Simulation summary

* amorphous mixed oxide of indium, gallium and zinc in the atomic proportions 2:1:2, metal with a share of the trapped electrons at an O vacancy holding one H (charge -1; with two electrons trapped on metals): HSE06 on r2SCAN geometries (remark: such values missed their lab check; a learned potential made the glass; most sites may ionize in a larger cell; some sites aren't minima in HSE06; some sites include a lasting rearrangement of the glass; most sites are probably less stable than at charge +1) site-averaged magnitude of the ⁷¹Ga NMR quadrupolar coupling C_Q (8 such Ga sites) 25.1 MHz, absolute ⁷¹Ga C_Q (lowest of 8 sites where that metal is Ga) 16.1 MHz, maximum magnitude of C_Q(⁷¹Ga) over 8 such Ga sites 29.7 MHz, site-to-site variation (1σ) in the magnitude of the ⁷¹Ga nuclear quadrupole coupling constant C_Q among 8 gallium sites 4.6 MHz
* amorphous mixed oxide of indium, gallium and zinc in the atomic proportions 1:4:1, nearest metal to an H on metal at an O vacancy holding one H (charge -1; with two electrons trapped on metals): LAK on r2SCAN geometries (remark: such values missed their lab check; a learned potential made the glass; some sites may ionize in a larger cell; some sites include a lasting rearrangement of the glass; most sites are probably less stable than at charge +1) site-averaged magnitude of the ⁷¹Ga NMR quadrupolar coupling C_Q (19 such Ga sites) 23.0 MHz, absolute ⁷¹Ga C_Q (lowest of 19 sites where that metal is Ga) 9.0 MHz, maximum magnitude of C_Q(⁷¹Ga) over 19 such Ga sites 38.9 MHz, site-to-site variation (1σ) in the magnitude of the ⁷¹Ga nuclear quadrupole coupling constant C_Q among 19 gallium sites 8.5 MHz, mean magnitude of the ⁷¹Ga quadrupole coupling constant C_Q over the 13 sites bonded to 3 O and 1 H 22.9 MHz, mean magnitude of the ⁷¹Ga quadrupole coupling constant C_Q over the 6 sites bonded to 4 O and 1 H 23.1 MHz